Simulation summary

According to DFT-r2SCAN, Au on Ti's site in TiTaN2 (I41/amd) (an ordered alloy) (remark: not checked against measurements) has a solution energy (against bulk Au and bulk Ti) of 7.20 eV. According to LAK on r2SCAN geometries, an O atom (bonded to 1 In and 2 Zn; 3.73 Å from the defect) at an O vacancy holding one H (charge +1; as H on metal; the missing O was bonded to 4 In; nearest metals In at 2.1 Å, In at 2.2 Å, In at 2.4 Å, In at 2.8 Å and Zn at 3.7 Å) in amorphous In-Zn oxide (In:Zn = 2:1) (remark: such values missed their lab check; a learned potential made the glass; the structure isn't a minimum in HSE06) has a quadrupole coupling C_Q of ¹⁷O of 4.11 MHz. According to ωB97X-D3(BJ), gaseous VO(SiClF2)Cl2 (remark: a species has a lower, rearranged form) has a dipole moment of 1.72 D. According to r2SCAN on r2SCAN+rVV10 geometries, an F atom (bonded to 2 Hf of the surface) of reacted XeF2 (split into Xe (with no bond to the surface) and 2 × F (on Hf)) on HfO2(-111) (monoclinic, hydroxylated, 2.3 terminal OH + 2.3 bridging OH + 2.3 H2O per nm²) (coverage 0.76 per nm²) (remark: other products may be lower) has a Bader charge of F (ground state) of -0.78 e, a Bader charge of F (with the core hole, counting its charge) of -0.02 e and an adsorbate's gain of Bader electrons with the core hole (which overstates the charge transfer) of 0.22. According to r2SCAN+rVV10, iPrOH adsorbed on Si(111), with one CH3 on each top Si atom (coverage 0.87 per nm², intact) has a deformation energy of the surface of 0.01 eV, a deformation energy of the adsorbate of 0.00 eV, an interaction energy of the deformed adsorbate and surface of -0.29 eV and a nonlocal dispersion term of the adsorption energy of -0.18 eV. According to r2SCAN+rVV10, an MFM capacitor at V = 0 (film: Pca21 Hf0.5Zr0.5O2 (001), both electrodes: TiN (111) with Ti termination) (8 cation planes thick, ordered alloy, rock-salt TiN strained to fit the film, abrupt single-domain model, polarization counted from cubic fluorite, with Ta in place of all the outermost cations and 1/2 O added for each outermost cation at its top interface) (remark: not checked against measurements) has a difference between the polarities in the two interfaces' mean electron barrier (polarized up minus down) of 0.21 eV, an energy difference between the polarities (polarized up minus down) of -0.55 J/m² and a voltage on the top electrode that makes both polarities equally stable (to first order) of 0.55 V. According to HSE06+rVV10 on r2SCAN+rVV10 geometries, Y single atom on defective free-standing 1H-MoSe2 monolayer with a seven-atom vacancy (1 Mo + its 6 Se neighbours) (remark: the same calculation in r2SCAN+rVV10 missed its lab check; the empty opening is metastable) has a binding energy (at its deepest site, against the free atom, positive if bound) of 7.88 eV, an energy relative to the free atom (at the transition state for passing through) of -7.71 eV, an energy relative to an adatom on the pristine sheet (at its deepest site) of -5.80 eV and an energy relative to an adatom on the pristine sheet (at the transition state for passing through) of -5.63 eV. According to DFT-HSE06, the (Ge_La + Vac_La) complex in hexagonal lanthanum sesquioxide (charge -1, spin 1/2, about C1 symmetry, nucleus: La with 7 O at 2.28 to 2.88 Å, 2.88 Å from the atom with the most spin) (remark: this charge is never the stable one) has a net spin on the atom (in its Voronoi cell) of -0.004 electrons and a net d spin on the atom (in its PAW sphere) of -0.002 electrons. According to DD-PBE0, interstitial O in a non-crystalline In-Ga-Zn mixed oxide (In:Ga:Zn = 2:1:3 by moles of metal) (at a site where it rests at charge 0 as a peroxide ion, with O bonded to Zn at 1.95 Å, Zn at 2.13 Å, In at 2.24 Å, and O bonded to Zn at 2.02 Å, Ga at 2.16 Å, Zn at 2.47 Å) (remark: a learned potential made the glass; not checked against measurements, and a related check on crystals missed; one site in one model) has a transition level below conduction band (0/-2) of 1.16 eV and a transition level above valence band (0/-2) of 1.84 eV. At the DFT-r2SCAN level, indium-doped Zn2SnO4 (P4122) (In on 3.12% of Zn sites, 7.7 × 10²⁰ In atoms per cm³) (periodic array of neutral dopants, site beside 6 O, at the undoped r2SCAN lattice, site symmetry 2, no spin-orbit coupling) (remark: not checked against measurements; another form is close in energy, and other methods may prefer it) shows a Fermi level above the conduction band edge of 0.966 eV. At the r2SCAN+rVV10 on rev-vdW-DF2 geometries level, an ordered monolayer of the phosphonic acid C11H25O3P (R-PO(OH)2 → RPO3H* + ½ H2, R = undecyl) on clean tantalum (110) surface (3.72 molecules per nm², 2 per cell) (remark: this kind of calculation missed its lab check; such changes were mostly too negative) shows a change in work function on coating of -2.54 eV. According to r2SCAN+rVV10, a gain peak (mostly the twist of NH2 bonded to two Si) in the infrared difference spectrum (after less before, reacting groups only, field normal to the surface, 20 cm-1 line width) of the step N-H* + MoF6 → N-MoF5* + HF on (0001)-oriented β-Si3N4 with 6.0 NH2 and 6.0 NH surface species per nm² (1.5 nm² cell) (remark: such values missed their lab check in r2SCAN+rVV10; other bonds also changed, which the equation doesn't show; the product may have lower forms) has a harmonic wavenumber of 1154 cm-1. According to rev-vdW-DF2, Hf substituting for N in free-standing single-layer h-BN (remark: the conduction band edge is a weakly bound state; its spin or shape changed in this method; such values missed their lab check) has a transition level below conduction band (+2/+1) of 6.10 eV. At the LAK with a full core hole on r2SCAN geometries level, an O atom (neighbours Ga at 1.83 Å (which has 4 O), Ga at 1.85 Å (5 O), Ga at 1.89 Å (5 O)) in non-crystalline Ga2O3 (defect-free, quenched sample 7, 1 eV broadening, energy scale calibrated to ZnO's measured peak) (remark: not checked against measurements; a learned potential made the glass) shows a peak cross-section of the O K-edge absorption (1st of 3 peaks) of 0.96 Mb, a peak cross-section of the O K-edge absorption (2nd of 3 peaks) of 0.88 Mb and a peak cross-section of the O K-edge absorption (3rd of 3 peaks) of 0.52 Mb. According to DD-PBE0 on r2SCAN geometries, interstitial Mo in amorphous Hf2Si2O5N2 (charge +3, Fermi level at mid-gap, mean over cells' lowest sites) (remark: not checked against measurements; a learned potential made the glass) has a solution energy (against a free Mo atom) of -3.60 eV. According to HSE06 ΔSCF on r2SCAN+rVV10 geometries, a surface O atom (bonded to H and Si, and to La of the adsorbate; 0.2 Å below the adsorbate-free surface's top heavy atom) beside the adsorbed product of the step O-La(C5H5)2* + O3 → O-La(C5H5)(C5H5O3)* (earlier: LaCp3 binds at O-H and loses Cp as CpH) on (101)-oriented α-cristobalite SiO2 with a single-silanol surface concentration of 4.9 × 10¹⁴ cm⁻² (coverage 0.61 per nm²) (remark: its lab check passed, but had no case like this; the product may have lower forms) has a core-level O 1s binding energy (from the vacuum level of the adsorbate-free surface, calibrated to one measured line) of 537.93 eV and a core-level O 1s binding-energy shift (relative to the substrate's own line) of -0.02 eV.